1. CuAsTe in Pnma: r2SCAN quadrupole coupling size (As) 140 MHz, highest NQR line (As) 70.4 MHz, field gradient Vzz (Te) 50.6 ×10²¹ V/m², field gradient's asymmetry (Te) 0.14